Crystal & Case & Method & Remark & Result \\
\hline
amorphous 1:4:1 indium-gallium-zinc oxide & O atom (bonded to 3 Ga at 1.84 to 1.91 Å) (the highest in coupling of 3 such), quenched structure 4, no defects & r2SCAN with semicore states & such values missed their lab check; a learned potential made the glass & ¹⁷O quadrupolar coupling constant C_Q 6.44 MHz \\
aqueous cleavage of the Si-O bond of Si(OSi(OH)3)2F-OSi(OH)3 (a cluster model of SiO2) by OH⁻ & microsolvated by 3 extra waters, 1 mol/L etchant, associative route & PBE0-D3(BJ)/SMD//B3LYP-D4 & this method missed its lab check; no saddle was found, so a constrained structure stands in for it & G(TS1) − G(separated reactants) for Si–O formation at 25 °C 6.7 kJ mol⁻¹ \\
aqueous cleavage of the Si-N bond of Si(SiH3)2(NH2)-NHSiH3 (a cluster model of silicon-rich nitride) by water & +3 explicit H2O, pure H2O, associative & LC-ωPBE-D3(BJ)/SMD//B3LYP-D4 & this method missed its lab check & relative Gibbs energy of the pre-reactive complex (25 °C, separated reactants as zero) 14.5 kJ mol⁻¹; free energy of TS1 (Si–O formation with H transfer) relative to the isolated reactants at 25 °C 72.5 kJ mol⁻¹; ΔG of the first intermediate (adduct) vs. separated reactants at 25 °C 5.3 kJ mol⁻¹; G$_{rel}$ of the 2nd TS (2 H transfers, T = 25 °C, zero at isolated reactants) 70.7 kJ mol⁻¹; relative free energy at 25 °C of the adduct formed as the second intermediate, with the sum of the isolated reactants set to zero 34.9 kJ mol⁻¹; Gibbs energy ΔG at 25 °C of transition state 3 (silicon–nitrogen bond cleavage accompanied by hydrogen transfer) referenced to infinitely separated reactants 53.2 kJ mol⁻¹ \\
amorphous Ga$_2$O$_3$ & Ga atom (bonded to 4 O; 2.72 Å from the defect) at an O vacancy (charge +2; the missing O was bonded to 3 Ga; nearest metals Ga at 1.6 Å, Ga at 2.5 Å, Ga at 2.7 Å, Ga at 3.2 Å and Ga at 3.3 Å) & HSE06 on r2SCAN geometries & such values missed their lab check; a learned potential made the glass & C_Q (e²qQ/h) of ⁷¹Ga 7.6 MHz \\